Simulation summary

## orthorhombic tricopper germanide
mBEEF results
reflectivity R(λ = 589 nm): 52.85 %
index of refraction at 589 nm: 2.952
extinction coefficient at 589 nm: 3.070
index of refraction at 193 nm: 1.445
extinction coefficient at 193 nm: 2.106

## MgMnCu2N (space group #123)
GGA-PBEsol results
reflectivity R(λ = 589 nm): 49.35 %
index of refraction at 589 nm: 2.461
extinction coefficient at 589 nm: 2.731
index of refraction at 193 nm: 1.382
extinction coefficient at 193 nm: 1.771

## AgSnTlS3 (space group Cmcm), +1.6% biaxial strain in the (001) plane
GGA-PBEsol results
reflectivity R(λ = 589 nm): 45.13 %
index of refraction at 589 nm: 4.538
index of refraction at 193 nm: 1.365
extinction coefficient at 193 nm: 1.938

## Cu3Sn (space group #194), (11-20)-plane biaxial strain: +2.4%, cell clamped out of plane
r²SCAN results
reflectivity R(λ = 589 nm): 65.79 %
index of refraction at 589 nm: 2.745
extinction coefficient at 589 nm: 4.251
index of refraction at 193 nm: 1.120
extinction coefficient at 193 nm: 2.065

## W2Si (space group #162)
DFT-LDA results
reflectivity R(λ = 589 nm): 52.44 %
index of refraction at 589 nm: 4.824
extinction coefficient at 589 nm: 2.580
index of refraction at 193 nm: 1.460
extinction coefficient at 193 nm: 2.666

## Ta3Au5 (space group #123)
GGA-PBEsol results
reflectivity R(λ = 589 nm): 53.22 %
index of refraction at 589 nm: 3.677
extinction coefficient at 589 nm: 3.092
index of refraction at 193 nm: 1.746
extinction coefficient at 193 nm: 2.154

## TiAl2 (space group Cmmm), +6.75% shear strain between [001] and [010]
v2-sregTM results
reflectivity R(λ = 589 nm): 56.20 %
index of refraction at 589 nm: 3.154
extinction coefficient at 589 nm: 3.398
index of refraction at 193 nm: 1.215
extinction coefficient at 193 nm: 3.119

## Sr2MgCl6 (space group C2/m)
HSE06+BSE results
reflectivity R(λ = 589 nm): 9.234 %
index of refraction at 589 nm: 1.873

## Ti2TaAl3 (space group #65), -3.6% uniaxial deformation along [100]
rSCAN results
reflectivity R(λ = 589 nm): 50.18 %
index of refraction at 589 nm: 2.995
extinction coefficient at 589 nm: 2.844
index of refraction at 193 nm: 2.118
extinction coefficient at 193 nm: 2.500

## Cu6Ga2BiSb (space group #187)
r²SCAN results
reflectivity R(λ = 589 nm): 76.26 %
index of refraction at 589 nm: 1.864
extinction coefficient at 589 nm: 4.818
index of refraction at 193 nm: 0.926
extinction coefficient at 193 nm: 2.162

## Nb3C (space group #63)
GGA-PBEsol results
reflectivity R(λ = 589 nm): 55.12 %
index of refraction at 589 nm: 3.637
extinction coefficient at 589 nm: 3.304
index of refraction at 193 nm: 1.698
extinction coefficient at 193 nm: 2.758

## Cu3AsS4 (space group #7)
GGA-PBEsol results
remark: doubtful: it relaxed to a cell whose proportions differ from the given one's by over 8%
reflectivity R(λ = 589 nm): 28.57 %
index of refraction at 589 nm: 2.954
extinction coefficient at 589 nm: 0.954
index of refraction at 193 nm: 2.009
extinction coefficient at 193 nm: 1.935
measured: Cu3AsS4 (enargite, Pmn21): refractive index 3.089 (middle principal value)